Simulation summary

| Crystal | Space group | Method | Result |
|---|---|---|---|
| CaAu₂Ge₂ | I4/mmm | r²SCAN | nearest neighbours (Ge–Ge) 2.43 Å; nearest neighbours (Au–Ge) 2.61 Å; nearest neighbours (Ca–Ge) 3.38 Å |
| C15 YCo₂ | - | r²SCAN | density 7.44 g/cm³ |